α-quartz SiO2 in P3221, C on O's site next to Sn on Si's site, charge -1, spin 1/2, about C1 symmetry, nucleus: O with 2 Si at 1.60 to 1.61 Å, 3.22 Å from the atom with the most spin by r2SCAN on HSE06 geometries => ¹⁷O NQCC -5.18 MHz, Voronoi spin population of the atom 0.010 electrons
gas-phase electron-impact dissociative ionization e + CoO(OH) → Co(OH)⁺ + O + 2e by CCSD(T)//ωB97X-D3(BJ) (remark: not checked against measurements; a large triples correction) => thermochemical threshold at 0 K 12.64 eV
H-passivated Si(100)-2×1 surface made up of H–Si–Si–H dimers, band of the rock of CH3 bonded to Al (the highest in wavenumber of 3 such; one mode per cell) at the reacting site after the step Si-H* + AlMe3 → Si-AlMe2* + CH4, supercell cross-section 1.2 nm² by DFT (PBEsol) (remark: not checked against measurements; the product may have lower forms; rough, from few k-points) => IR intensity per cell summed over both in-plane directions 54 km/mol
Ge in place of one Si atom in the top plane of the Si/Ti-terminated C54-TiSi2(131) surface, lattice parameters a < b < c by RPBE on rescaled rev-vdW-DF2 geometries (remark: the same calculation in rev-vdW-DF2 missed its lab check on pure metals) => substitutional formation energy E_form (Ge supplied by solid germanium, Si removed to solid silicon) -0.13 eV, segregation energy relative to the equivalent site 4.6 Å below the surface (negative if this site is favored) -0.46 eV
rutile SnO2 in P42/mnm, Cu on Sn's site, in its lowest form at each charge by HSE06 hybrid DFT (remark: the supercell may bias an open shell's anisotropy; not checked against measurements) => change in charged-state formation energy at EF = VBM, q = +1, hydrostatic ΔV/V = -1.5% -44 meV, change in charged-state formation energy at EF = VBM, q = +1, hydrostatic ΔV/V = +1.5% 33 meV, E_form(ε_biax = -2%) − E_form(ε_biax = 0), (001) plane, q = +1, EF = EV -35 meV, E_form(ε_biax = +2%) − E_form(ε_biax = 0), (001) plane, q = +1, EF = EV -32 meV, ΔEf (q = +1, EF = E_VBM) at -1% strain under uniaxial stress along [100] -6 meV, ΔEf (q = +1, EF = E_VBM) at +1% strain under uniaxial stress along [100] -4 meV
gas-phase dissociative ionization e⁻ + 4-MeC6H4NH2 → C7H7⁺ (SMILES Cc1cc[c]cc1) + NH2 + 2 e⁻, parent molecule: 4-methylaniline by CCSD(T)//ωB97X-D3(BJ) => thermochemical threshold at 0 K 12.50 eV
Si vacancy with added 3 H near the interface of SiO2 on Si(001) (model 3), 3.4 Å from interface 1 on the Si side by r2SCAN meta-GGA (remark: one site in one model; includes a wider rearrangement of the stack; not checked against measurements) => binding energy (positive if bound) relative to 3 separate atoms of interstitial H 8.3 Å into the Si (Fermi level at the CBM of Si) 6.11 eV
HCl on the unhydroxylated, clean rutile GeO2(110) slab, coverage 0.93 per nm², reacted: split into Cl (on Ge) and H (on O), 1 Cl-H bond opened by ωB97M-V//r2SCAN+rVV10 (remark: not checked against measurements; depends on the slab's thickness) => reactive adsorption energy relative to the gas-phase molecule (negative = exothermic) -1.86 eV
(CH3)3CNH2 adsorbed on Ir(111) precovered with 11.6 F per nm², 1.03 nm² cell by RPBE//rev-vdW-DF2 (remark: the same calculation in rev-vdW-DF2 missed its lab check on clean surfaces) => chemisorption or physisorption energy (negative if bound) -1.46 eV, weakening of adsorption relative to the clean surface (positive if weaker) -1.04 eV
hexafluorobutadiene adsorbed on bare Si0.5Ge0.5(100), with buckled dimers (p(2×2)), adsorbed as the whole molecule, 0.82 per square nanometre by rev-vdW-DF2//r2SCAN+rVV10 (remark: the same calculation in r2SCAN+rVV10 missed its lab check; one random arrangement of the alloy) => E_slab+ads − E_slab − E_ads,free -2.20 eV
CH3N(CH2)CH3(ads) → CH3N(CH)CH3(ads) + H(ads) on Al-terminated Al3Ti(110) by RPBE//rev-vdW-DF2 (remark: not checked against measurements) => surface reaction energy ΔE, each adsorbate in its own cell 0.89 eV
reaction Mo(N(CH3)2)4(g) + 2 SiH3N(CH3)2(g) → MoSi2(s) + 6 HN(CH3)2(g) by ωB97M(2) with measured sublimation enthalpies and rev-vdW-DF2's formation energy of the solid (remark: the same calculation in ωB97M-V missed its lab check) => enthalpy of reaction at 298 K -3.08 eV